CH₃ on CH₃-precovered Ru(101̄5) (precoverage 7.4 nm⁻²), 1.35 nm² cell / RPBE//rev-vdW-DF2 (remark: the same calculation in rev-vdW-DF2 missed its lab check on clean surfaces) / adsorbate binding energy (negative = attractive) -0.84 eV / weakening of adsorption relative to the clean surface (positive if weaker) 1.28 eV
chd adsorbed on Rh(111) precovered with 2.5 Me-amd per nm², 1.57 nm² cell, Me-amd: N,N'-dimethylacetamidinate, chd: 1,3-cyclohexadiene / optB88-vdW//rev-vdW-DF2 (remark: the same calculation in rev-vdW-DF2 missed its lab check on clean surfaces) / adsorbate binding energy (negative = attractive) -1.66 eV
HCl adsorbed on Si-terminated NiSi2(111) precovered with 9.5 Cl per nm², 1.15 nm² cell / optB88-vdW//rev-vdW-DF2 (remark: the same calculation in rev-vdW-DF2 missed its lab check on clean surfaces; the surface itself rearranges) / adsorbate binding energy (negative = attractive) -0.24 eV / weakening of adsorption relative to the clean surface (positive if weaker) -0.01 eV
Al(acac)(CH₃)₂/Mo(111), acac: acetylacetonate / rev-vdW-DF2 (remark: this method missed its lab check) / adsorbate binding energy (negative = attractive) -3.43 eV / E_form using solid Al and CH₄, H₂O and H₂ gases as references 1.25 eV
Si₂H₆* on Ni/Si-terminated NiSi(111) with 1.9 EtCp/nm², 1.54 nm² cell / rev-vdW-DF2 (remark: this method missed its lab check on clean surfaces) / adsorbate binding energy (negative = attractive) -0.46 eV
Mo(N(CH3)2)4 adsorbed on Si-terminated tetragonal MoSi2(112) / r2SCAN+rVV10//rev-vdW-DF2 (remark: the same calculation in rev-vdW-DF2 missed its lab check; some starts fell apart, so it may be short-lived) / adsorbate binding energy (negative = attractive) -3.42 eV / E_form using solid Mo and CH₄, NH₃ and H₂ gases as references 6.82 eV
B2H6 adsorbed on fluorinated anatase TiO2(101), with 5.2 terminal F and 5.2 bridging F per nm², coverage 0.86 per nm², intact / HSE06-D3//r2SCAN+rVV10 (remark: not checked against measurements) / electronic adsorption energy ΔE_ads, exothermic negative -0.28 eV
SiH₂Cl₂ on Co/Si-terminated CoSi(100) with 4.3 preadsorbed PF₃ per nm², 1.17 nm² cell / optB88-vdW//rev-vdW-DF2 (remark: the same calculation in rev-vdW-DF2 missed its lab check on clean surfaces) / adsorbate binding energy (negative = attractive) -0.90 eV
WCl5 adsorbed on bare bixbyite In2O3(111), coverage 0.56 per nm², intact / HSE06-D3//r2SCAN+rVV10 (remark: not checked against measurements; the gap nearly closes, so it's sensitive to the cell and method; at best metastable, as a reacted form is lower in r2SCAN+rVV10) / electronic adsorption energy ΔE_ads, exothermic negative -3.52 eV
CH₂CCHCCH adsorbed on the mixed aluminum/iridium-terminated (110) face of IrAl already carrying 11.7 aluminum adatoms per square nanometer, 1.02 nm² cell / rev-vdW-DF2 (remark: this method missed its lab check on clean surfaces; the surface itself rearranges; an adsorbed state may be short-lived) / adsorbate binding energy (negative = attractive) -3.85 eV / weakening of adsorption relative to the clean surface (positive if weaker) -0.21 eV
CO adsorbed on GaN(0001) with 3/4 of the surface Ga atoms capped by H, coverage 0.95 per nm², intact / RPBE-D3//r2SCAN+rVV10 (remark: not checked against measurements; the slab has an unscreened polarization field) / electronic adsorption energy ΔE_ads, exothermic negative -0.61 eV
HfCp(NMe2)3 adsorbed on hydroxylated monoclinic ZrO2(-111), with 4.5 bridging OH per nm², coverage 0.75 per nm², intact / r2SCAN+rVV10 (remark: not checked against measurements; partly dissociated, with a bond stretched by over 18%; at best metastable, as a reacted form is lower in r2SCAN+rVV10; a bond of the surface opens) / electronic adsorption energy ΔE_ads, exothermic negative -1.81 eV
Sn(NMe2)4 adsorbed on Ge(100)-(2×1), with one H on each dimer atom, coverage 0.78 per nm², intact / ωB97M-V//r2SCAN+rVV10 (remark: not checked against measurements; at best metastable, as a reacted form is lower in r2SCAN+rVV10) / electronic adsorption energy ΔE_ads, exothermic negative -0.85 eV
SiCl4 adsorbed on Si-terminated tetragonal WSi2(112) precovered with 4.8 CH3 per nm², 1.24 nm² cell / r2SCAN+rVV10//rev-vdW-DF2 (remark: the same calculation in rev-vdW-DF2 missed its lab check on clean surfaces) / adsorbate binding energy (negative = attractive) -0.27 eV / weakening of adsorption relative to the clean surface (positive if weaker) 0.15 eV
WF₆ on OH/H-terminated GaAs(110), one OH per top Ga and one H per top As, coverage 0.74 per nm², intact / HSE06-D3//r2SCAN+rVV10 (remark: not checked against measurements; the surface is metastable, as it has a lower form; at best metastable, as a reacted form is lower in r2SCAN+rVV10) / electronic adsorption energy ΔE_ads, exothermic negative -1.09 eV
OH on alpha-cristobalite SiO₂(101) bearing 4.9 surface NH₂ groups per nm², coverage 0.61 per nm², intact / rev-vdW-DF2//r2SCAN+rVV10 (remark: not checked against measurements; the surface is metastable, as it has a lower form; at best metastable, as a reacted form is lower in r2SCAN+rVV10) / electronic adsorption energy ΔE_ads, exothermic negative -0.72 eV
Cu(P(CH3)3)(acac) adsorbed on Al-terminated θ-CuAl2(001) precovered with 21.9 Cu per nm², 1.83 nm² cell, acac: acetylacetonate / rev-vdW-DF2 (remark: this method missed its lab check on clean surfaces; the surface itself rearranges; a bond is so stretched that an adsorbate may be little more than its pieces; the layer rearranges into a lower form than its reference; an adsorbed state may be short-lived; it may split as it lands; the layer is metastable) / adsorbate binding energy (negative = attractive) -2.82 eV
CH₃ on Cp-precovered Ir(211) (1.6 Cp/nm²), 1.82 nm² cell / rev-vdW-DF2 (remark: this method missed its lab check on clean surfaces) / adsorbate binding energy (negative = attractive) -2.59 eV
TaCl₅ adsorbed on the Si-terminated (101̄2) face of TaSi₂ after preadsorption of 3.9 N(CH₃)₂ species per nm², 1.53 nm² cell / r2SCAN+rVV10//rev-vdW-DF2 (remark: the same calculation in rev-vdW-DF2 missed its lab check on clean surfaces) / adsorbate binding energy (negative = attractive) -0.70 eV
Zr(CH3)2Cp2 adsorbed on Al-terminated D023-ZrAl3(110) / RPBE//rev-vdW-DF2 (remark: the same calculation in rev-vdW-DF2 missed its lab check) / adsorbate binding energy (negative = attractive) 0.20 eV / formation energy referenced to solid Zr and gas-phase CH₄ and H₂ 12.80 eV
N2H4 adsorbed on bare Ti(0001), coverage 0.84 per nm², intact / vdW-DF2 (remark: the same calculation in r2SCAN+rVV10 missed its lab check; at best metastable, as a reacted form is lower in r2SCAN+rVV10) / electronic adsorption energy ΔE_ads, exothermic negative -1.33 eV
CH3 adsorbed on Si-terminated CoSi2(111) precovered with 2.7 Me-amd per nm², 1.49 nm² cell, Me-amd: N,N'-dimethylacetamidinate / RPBE//rev-vdW-DF2 (remark: the same calculation in rev-vdW-DF2 missed its lab check on clean surfaces; the layer has a lower arrangement that the search missed) / adsorbate binding energy (negative = attractive) -1.88 eV
Al/Ru-terminated RuAl(110) with adsorbed AlClF₂ / rev-vdW-DF2 (remark: this method missed its lab check; some starts fell apart, so it may be short-lived) / adsorbate binding energy (negative = attractive) -2.02 eV / E_form using solid Al and HCl, HF and H₂ gases as references -5.51 eV
RuO₄ on 1 ML H-capped Si(110) (one H atop each top Si), coverage 0.80 per nm², intact / RPBE-D3//r2SCAN+rVV10 (remark: not checked against measurements; at best metastable, as a reacted form is lower in r2SCAN+rVV10; a bond of the surface opens) / electronic adsorption energy ΔE_ads, exothermic negative -2.20 eV
BCl₃(ads) on bare α-phase Al₂O₃(11̄02), coverage 0.82 per nm², intact / HSE06-D3//r2SCAN+rVV10 (remark: not checked against measurements) / electronic adsorption energy ΔE_ads, exothermic negative -2.90 eV
N atom adsorbed on bare GaSb(110), coverage 0.63 per nm² / rev-vdW-DF2//r2SCAN+rVV10 (remark: the same calculation in r2SCAN+rVV10 missed its lab check; a bond of the surface opens) / electronic adsorption energy ΔE_ads, exothermic negative -3.71 eV / adsorption energy relative to ½ N₂ 1.45 eV
HBr adsorbed on a free monolayer of MoSe2, coverage 0.66 per nm², intact / HSE06-D3//r2SCAN+rVV10 (remark: not checked against measurements) / electronic adsorption energy ΔE_ads, exothermic negative -0.29 eV